First-principles data

Crystal & Space group & Case & Functional & Remark & Isotropic part of the ²⁹Si hyperfine tensor [MHz] & Anisotropic ²⁹Si hyperfine constant b (A∥ = a + 2b) [MHz] \\
\hline
α-quartz SiO$_{2}$ & P3$_{2}$21 & N at an interstitial site (N$_{i}$), charge 0, spin 1/2, about C1 symmetry, nucleus: Si with 4 O at 1.61 Å, 3.73 Å from the atom with the most spin & PBEsol on HSE06 geometries & the isotropic part lacks core polarization & -1.32 & -0.27 \\
4H-SiC & - & Al-vacancy pair (Al$_{Si}$–V$_{C}$), 4H polytype, charge 0, spin 1/2, on the hexagonal site of C and the quasi-cubic site of Si, about Cs symmetry, nucleus: Si with 4 C at 1.88 to 1.89 Å, 6.27 Å from the atom with the most spin, mean of 2 alike & DD-PBE0 on HSE06 geometries & the isotropic part lacks core polarization & -15.6 & -1.12 \\